Computed values

## ZrWN2 [P-6], -1.5% biaxial strain in the (10-10) plane, other dimensions held
AM05 results
DOS within ~0.4 eV of EF: 0.147 states/eV per atom
strain energy per atom: 12.20 meV per atom
average in-plane stress (tensile positive): -11.72 GPa

## hexagonal S6SnTa3 [No. 193]
revPBE results
DOS within ~0.4 eV of EF: 0.262 states/eV per atom